With DFT (PBEsol), we obtain for rock-salt InSe [Fm-3m] a cell volume per atom of 24.5 Å^3/atom.